Simulation summary

At the r2SCAN+rVV10 level, a bilayer of H-MoSTe (S-Mo-Te from the bottom) in AbA AcA stacking (stacking listed bottom to top, anions in uppercase) (remark: not checked against measurements; rough, as the gap is nearly or fully closed) shows a relative energy with respect to AbA BaB stacking of 78.87 meV per unit cell, a d<sub>int</sub> (distance between the layers' facing atomic planes) of 3.885 Å and a Δφ (electrostatic potential in vacuum, above minus below) of 2612.7 mV.